Simulation summary

crystal & symmetry & case & theory & result \\
\hline
monoclinic BiSbSnTe4 & No. 10 & ultrathin sheet, thickness 1 layer & r2SCAN+rVV10 & cleavage energy E_cl 0.30 J m-2 \\
ε-FeSi & P213 & Rh substituting for Fe, 1 in 32 & r2SCAN+rVV10 & total magnetic moment per cell 33.03 μB; largest local magnetic moment (spin contribution) 1.812 μB \\
hexagonal Mo3N4V & No. 187 & - & HSE06 & D(E) averaged from about 0.4 eV below to about 0.4 eV above E_F 0.280 states/eV per atom \\
trigonal Au2Zn3 & No. 164 & Ni at the Au position, 1-in-18 replacement & r2SCAN+rVV10 & energy of substitution 0.34 eV \\